Compound & Symmetry & Functional & Result \\
\hline
NbCo$_{4}$Ag & F$\bar{4}$3m, no. 216 & DFT-r2SCAN & mean Bader charge (Nb) 1.20 e; mean Bader charge (Co) -0.22 e; mean Bader charge (Ag) -0.34 e \\
Ca$_{2}$Ni$_{3}$IrGe$_{4}$ & P$\bar{4}$m2, no. 115 & DFT-r2SCAN & mean Bader charge (Ca) 1.40 e; mean Bader charge (Ni) -0.40 e; mean Bader charge (Ir) -1.01 e; mean Bader charge (Ge) -0.15 e \\